## Pb1 Rb2 Te2 (space group Ibam), V$_{Pb}^{0}$ center, 30-atom host supercell, chemical potentials taken from the elemental phases
LDA results
remark: doubtful: it includes the strain energy of another functional's geometry
formation energy: 1.15 eV

## Ge4 Pd1 Rh3 Sr2 (space group P-4m2), V$_{Ge}^{0}$ center (site 1 of 3), 30-atom supercell
r2SCAN results
mean outward shift of the defect site's first shell of neighbours: 0.004 Å
largest shift of a host atom: 0.082 Å